* the reaction Hf(N(CH3)2)4(NH2)* → Hf(N(CH3)2)4(NH)* + H* on Hf/N-terminated HfN(100): optB88-vdW//rev-vdW-DF2 (remark: the same calculation in rev-vdW-DF2 missed its lab check) activation barrier from the adsorbed reactant 1.18 eV
* reaction Ti(N(CH3)2)3(Cp)* → Ti(N(CH3)2)2(Cp)* + N(CH3)2* on Si-terminated C54-TiSi2(111) precovered with 8.8 Cl per nm², 1.82 nm² cell: r2SCAN+rVV10//rev-vdW-DF2 (remark: the same calculation in rev-vdW-DF2 missed its lab check on clean surfaces' barriers; the surface itself rearranges; the layer rearranges into a lower form than its reference; an adsorbed state may be short-lived; counts from the reactant's rearranged layer; the top may be too high, as its layer is in a higher form than the reactant's; may include a further rebuilding of the surface) activation barrier from the adsorbed reactant 0.85 eV
* surface reaction RhF6* → RhF5* + F* over MnP-structured RhSi(011), Si-terminated, axes b < a < c, with a preadsorbed Cl density of 7.6 per nm², 1.58 nm² cell: RPBE//rev-vdW-DF2 (remark: the layer rearranges into a higher form than its reference, and a lower one may exist; an adsorbed state may be short-lived; it may split as it lands) activation barrier from the adsorbed reactant 0.33 eV
* reaction Ir(EtCp)(CO)2* → Ir(EtCp)(CO)* + CO* on Ir(111) precovered with 7.4 O per nm², 1.61 nm² cell: RPBE//rev-vdW-DF2 (remark: the saddle has no imaginary mode on a rigid slab; the reactant is unbound in this method, so this means little) activation barrier from the adsorbed reactant 0.42 eV
* CoCl2* → CoCl* + Cl* over Si-terminated CoSi2(111) in the presence of 3.6 N(CH3)2 per nm², 1.12 nm² cell: RPBE//rev-vdW-DF2 (remark: the layer rearranges into a higher form than its reference, and a lower one may exist) activation barrier from the adsorbed reactant 0.30 eV, reverse activation barrier from the separately adsorbed products 1.09 eV, energy of the transition state relative to the gas-phase reactant -1.32 eV, energy of the transition state less that on the clean surface, both relative to the gas 0.74 eV
* reaction RhCp(CO)2* → Rh(cyclo[CCHCHCHCH])(CO)2* + H* on Rh(211) precovered with 11.2 H per nm², 1.78 nm² cell: rev-vdW-DF2 (remark: this method missed its lab check on clean surfaces' barriers; an adsorbate's ring lies on the surface, and has nearly left its metal; the barrier may be too low, as DFT didn't follow the whole path; DFT didn't follow the whole path; the saddle is mainly another motion than the bond's breaking) activation barrier from the adsorbed reactant 0.74 eV
* reaction SiH2I2* → SiHI2* + H* on Si-terminated PtSi(011) (axes b < a < c) precovered with 3.8 CH3 per nm², 1.58 nm² cell: rev-vdW-DF2 (remark: this method missed its lab check on clean surfaces' barriers) activation barrier from the adsorbed reactant 0.21 eV, reverse activation barrier from the separately adsorbed products 1.58 eV
* Al(CH3)2BrCl* → Al(CH3)2Br* + Cl* on the Al-terminated D0₂₃ ZrAl3(110) surface: r2SCAN+rVV10//rev-vdW-DF2 (remark: the same calculation in rev-vdW-DF2 missed its lab check) activation barrier from the adsorbed reactant 0.54 eV
* reaction Sc(CH3NCH2)(N(CH3)2)2* → Sc(N(CH3)2)2* + CH3NCH2* on Sc/Si-terminated ScSi(010) (axes c < a < b): rev-vdW-DF2 (remark: this method missed its lab check; further bonds break past the saddle) activation barrier from the adsorbed reactant 1.84 eV
* CH3N(CH3)CH2CHNCH2* → CH3N(CH3)CH2CHNCH* + H* on the Al-terminated NiAl(100) surface: optB88-vdW//rev-vdW-DF2 (remark: the same calculation in rev-vdW-DF2 missed its lab check) activation barrier from the adsorbed reactant 0.41 eV
* splitting of surface-bound SiBrCl into surface-bound SiCl and one bromine adatom on the molybdenum/silicon-terminated (110) face of tetragonal MoSi2: optB88-vdW//rev-vdW-DF2 (remark: the same calculation in rev-vdW-DF2 missed its lab check) activation barrier from the adsorbed reactant 0.06 eV
* reaction AlCl3* → AlCl2* + Cl* on Al-terminated RuAl(100) precovered with 1.9 dmbd per nm², 1.61 nm² cell, dmbd: 2,3-dimethylbutadiene: RPBE//rev-vdW-DF2 (remark: the saddle has no imaginary mode on a rigid slab; the layer rearranges into a higher form than its reference, and a lower one may exist) activation barrier from the adsorbed reactant 1.18 eV, energy of the transition state relative to the gas-phase reactant 0.04 eV
* reaction Ru(MeCp)2* → Ru(MeCp)* + (MeCp)* on Ru(0001) precovered with 10.1 H per nm², 1.59 nm² cell: rev-vdW-DF2 (remark: this method missed its lab check on clean surfaces' barriers; the search may have missed a lower arrangement of the layer; DFT didn't follow the whole path) activation barrier from the adsorbed reactant 1.44 eV, energy of the transition state relative to the gas-phase reactant 0.33 eV
* reaction NiO(tmeda)* → NiO* + tmeda* on Ni(111), tmeda: tetramethylethylenediamine: RPBE//rev-vdW-DF2 (remark: the saddle has no imaginary mode on a rigid slab; DFT didn't follow the whole path) activation barrier from the adsorbed reactant 1.78 eV
* reaction Al(acac)(CH3)2* → Al(CH3)2* + acac* on Al/Cu-terminated η2-CuAl(001) (axes b < c < a), acac: acetylacetonate: r2SCAN+rVV10//rev-vdW-DF2 (remark: the same calculation in rev-vdW-DF2 missed its lab check; only an estimate, as no saddle converged) activation barrier from the adsorbed reactant 1.45 eV, energy of the transition state relative to the gas-phase reactant -0.94 eV
* the reaction Mo(PhEt)2* → Mo(cyclo[C(CHCH3)CHCHCHCHCH])(PhEt)* + H* on Mo(321) precovered with 5.4 CO per nm², 1.67 nm² cell, PhEt: ethylbenzene: optB88-vdW//rev-vdW-DF2 (remark: the same calculation in rev-vdW-DF2 missed its lab check on clean surfaces' barriers; an adsorbate's ring lies on the surface, and has nearly left its metal; the barrier may be too low, as DFT didn't follow the whole path) activation barrier from the adsorbed reactant 0.82 eV
* reaction H2* → 2 H* on Al/Ir-terminated IrAl(110) precovered with 11.7 H per nm², 1.02 nm² cell: optB88-vdW//rev-vdW-DF2 (remark: the same calculation in rev-vdW-DF2 missed its lab check on clean surfaces' barriers) activation barrier from the adsorbed reactant 1.08 eV, reverse activation barrier from the separately adsorbed products 1.80 eV, energy of the transition state relative to the gas-phase reactant 1.01 eV
* CCHCHCHC* → CCHCHCC* + H* on Al-precovered Al/Co-terminated CoAl(110) (13.2 Al/nm²), 0.91 nm² cell: r2SCAN+rVV10//rev-vdW-DF2 (remark: the same calculation in rev-vdW-DF2 missed its lab check on clean surfaces' barriers; the surface itself rearranges; the slab's lower magnetic state isn't used) activation barrier from the adsorbed reactant 1.41 eV, reverse activation barrier from the separately adsorbed products 1.16 eV, energy of the transition state less that on the clean surface, both relative to the gas 1.10 eV
* SiCl4* → SiCl3* + Cl* over Si-terminated NbSi2(10-12) in the presence of 3.9 CH3O per nm², 1.53 nm² cell: RPBE//rev-vdW-DF2 (remark: the reactant is unbound in this method, so this means little) activation barrier from the adsorbed reactant 1.16 eV
* reaction Co(tmeda)Cl2* → CoCl2* + tmeda* on Co/Si-terminated CoSi(100) precovered with 20.5 Co per nm², 1.56 nm² cell, tmeda: tetramethylethylenediamine: optB88-vdW//rev-vdW-DF2 (remark: the same calculation in rev-vdW-DF2 missed its lab check on clean surfaces' barriers; an adsorbed state may be short-lived; it may split as it lands; only an estimate, as no saddle converged) activation barrier from the adsorbed reactant 0.26 eV
* reaction Ni(CH2CHCH2)(Cp)* → Ni(CH2CHCH2)* + (Cp)* on Ni-terminated δ-Ni2Si(100) (axes b < a < c) precovered with 1.9 CH2CHCH2 per nm², 1.05 nm² cell: rev-vdW-DF2 (remark: this method missed its lab check on clean surfaces' barriers; the layer rearranges into a higher form than its reference, and a lower one may exist; an adsorbate's ring lies on the surface, and has nearly left its metal) activation barrier from the adsorbed reactant 0.21 eV
* CH3NC(CH2)N* dissociating to CH3NC(CH)N* + H* on Al/Cu-terminated θ-CuAl2(101): RPBE//rev-vdW-DF2 activation barrier from the adsorbed reactant 1.07 eV
* MoO2Br2* → MoO2Br* + Br* over Si-terminated Mo3Si(110) in the presence of 3.7 N(CH3)2 per nm², 1.35 nm² cell: optB88-vdW//rev-vdW-DF2 (remark: the same calculation in rev-vdW-DF2 missed its lab check on clean surfaces' barriers; the layer rearranges into a higher form than its reference, and a lower one may exist; the barrier may be too high, as the path starts above the reactants' lowest state; the search may have missed a lower arrangement of the layer) activation barrier from the adsorbed reactant 0.72 eV
* reaction NiCp2* → Ni(Cp)* + (Cp)* on Ni/Si-terminated NiSi(111) precovered with 5.2 Cl per nm², 1.54 nm² cell: optB88-vdW//rev-vdW-DF2 (remark: the same calculation in rev-vdW-DF2 missed its lab check on clean surfaces' barriers; the layer rearranges into a higher form than its reference, and a lower one may exist; the search may have missed a lower arrangement of the layer; DFT didn't follow the whole path) activation barrier from the adsorbed reactant 1.47 eV
* reaction Si3H8* → SiH3SiH2* + SiH3* on Si-terminated IrSi(011) (axes b < a < c) precovered with 8.9 Cl per nm², 1.57 nm² cell: RPBE//rev-vdW-DF2 (remark: only an estimate, as no saddle converged; the reactant is unbound in this method, so this means little) activation barrier from the adsorbed reactant 2.83 eV
* decomposition of SiHCl3* to SiCl3* + H* over silicon-terminated tetragonal WSi2(112) with preadsorbed fluorine (14.5 atoms/nm²), 1.24 nm² cell: optB88-vdW//rev-vdW-DF2 (remark: the same calculation in rev-vdW-DF2 missed its lab check on clean surfaces' barriers; the surface itself rearranges; the layer rearranges into a lower form than its reference; the layer has a lower arrangement that the search missed; counts from the reactant's rearranged layer; may include a further rebuilding of the surface; the barrier may be too low, as DFT didn't follow the whole path) activation barrier from the adsorbed reactant 1.79 eV